Formula; Symmetry; Case; Theory; Remark; Result
HfZrFe4 intermetallic; F-43m; Mn-on-Fe substitution, 1/16 substitution; DFT-PBEsol; -; "cell length a 6.921 angstrom; average distance from the dopant site to its 6 nearest neighbors 2.450 angstrom; relative change in volume per atom 0.056 %"
Fe3Co4 intermetallic; -; (001) slab, thickness ≈ 10 Å, indexed as {100} in the underlying cubic cell; DFT-PBEsol; -; total magnetic moment per atom 2.12 μ_B/atom
BaAu6Ge (barium gold germanide); R-3m; -; MACE-MPA-0 (machine-learned potential); without LO-TO splitting; highest phonon wavenumber at q = 0 (without LO–TO splitting) 200 cm⁻¹
NaMn3O6; C2/m; (010) surface, 8.4 Å film; SOGGA; -; electron affinity (EA) 4.35 eV
Ca2Ir2GaAl intermetallic; C2/c; (001) slab, slab thickness = 4.2 Å; r2SCAN+D3(BJ)+SOC; doubtful: it includes the strain energy of another functional's geometry; specific surface energy 1.32 J/m^2
Zn8S5SeTe2; P3m1; -; optB86b-vdW; -; "theoretical maximum gap around the Fermi energy 0.246 eV; theoretical electronic gap between occupied and empty levels 0.246 eV"
CdCu2GeS2Te2; Fmm2; O-on-S substitution, 1/8 substitution; DFT-r2SCAN; -; "cell length a 8.212 angstrom; unit-cell parameter b 8.332 angstrom; lattice parameter c 11.10 angstrom; relative change in volume per atom -0.916 %"
cristobalite-type PNO; I2_12_12_1; neutral N vacancy, simulation box of 48 atoms; DFT-PBEsol; -; "total spin magnetic moment of the cell 1 μ_B; largest local magnetic moment (spin contribution) 0.111 μ_B"